First-principles data

B-Nb$_{2}$O$_{5}$, chromium dopant on a niobium site (CrNb) / HSE (remark: a charge may not be stable; this method missed its lab check on levels) / zero phonon line (electron capture at charge -1) 2.34 eV / relaxation energy (electron capture at charge -1) 1.51 eV / mean phonon energy (electron capture at charge -1) 75 meV / lower bound on the Huang Rhys factor (electron capture at charge -1) 20.2 / classical barrier to nonradiative capture (electron capture at charge -1) 0.12 eV
2H-WS$_{2}$, fluorine dopant on a sulfur site (FS) / DD-RSH-CAM (remark: this method missed its lab check on levels) / zero phonon line (electron capture at charge +1) 0.98 eV / relaxation energy (electron capture at charge +1) 0.51 eV / mean phonon energy (electron capture at charge +1) 25 meV / lower bound on the Huang Rhys factor (electron capture at charge +1) 20.6 / classical barrier to nonradiative capture (electron capture at charge +1) 0.11 eV / emission peak if radiative (electron capture at charge +1) 0.47 eV
Te-I, interstitial tungsten atom ($\mathrm{W_{i}}$) / r2SCAN+rVV10 with HSE06 band edges (remark: an unsure finite-size correction; a lower state may be missing; a charge may not be stable; this method missed its lab check on levels) / zero phonon line (electron capture at charge +2) 0.35 eV / relaxation energy (electron capture at charge +2) 0.06 eV / emission width at 300 K (electron capture at charge +2) 0.13 eV
ferroelectric LiTaO$_{3}$ (No. 161), yttrium dopant on a lithium site (YLi) / DD-RSH-CAM / zero phonon line (hole capture at charge +1) 5.94 eV / relaxation energy (hole capture at charge +1) 0.82 eV / mean phonon energy (hole capture at charge +1) 86 meV / lower bound on the Huang Rhys factor (hole capture at charge +1) 9.5 / classical barrier to nonradiative capture (hole capture at charge +1) 8.05 eV / emission peak if radiative (hole capture at charge +1) 5.13 eV
wurtzite CdS, interstitial molybdenum atom ($\mathrm{Mo_{i}}$) / r2SCAN+rVV10 with HSE06 band edges (remark: a lower state may be missing; an unsure finite-size correction) / zero phonon line (hole capture at charge +2) 1.27 eV / relaxation energy (hole capture at charge +2) 0.96 eV / mean phonon energy (hole capture at charge +2) 24 meV / lower bound on the Huang Rhys factor (hole capture at charge +2) 40.4 / classical barrier to nonradiative capture (hole capture at charge +2) 0.02 eV
β-Ga$_{2}$O$_{3}$, interstitial manganese atom ($\mathrm{Mn_{i}}$) / r2SCAN with HSE06 band edges (remark: a lower state may be missing; an unsure finite-size correction) / zero phonon line (electron capture at charge +4) 2.24 eV / relaxation energy (electron capture at charge +4) 1.23 eV / emission width at 300 K (electron capture at charge +4) 0.73 eV
4H-SiC, molybdenum dopant on a carbon site (MoC), Wyckoff 2b site, 4-fold coordinated by Si, mean neighbour distance 1.88 Å / DD-RSH-CAM / zero phonon line (hole capture at charge 0) 1.84 eV / relaxation energy (hole capture at charge 0) 0.31 eV / mean phonon energy (hole capture at charge 0) 73 meV / lower bound on the Huang Rhys factor (hole capture at charge 0) 4.2 / classical barrier to nonradiative capture (hole capture at charge 0) 1.91 eV / emission peak if radiative (hole capture at charge 0) 1.53 eV
ZrO$_{2}$ (No. 29), chromium dopant on a zirconium site (CrZr) / DD-RSH-CAM (remark: this method missed its lab check on levels) / zero phonon line (hole capture at charge -2) 4.67 eV / relaxation energy (hole capture at charge -2) 1.54 eV / mean phonon energy (hole capture at charge -2) 59 meV / lower bound on the Huang Rhys factor (hole capture at charge -2) 26.3 / classical barrier to nonradiative capture (hole capture at charge -2) 1.58 eV / emission peak if radiative (hole capture at charge -2) 3.13 eV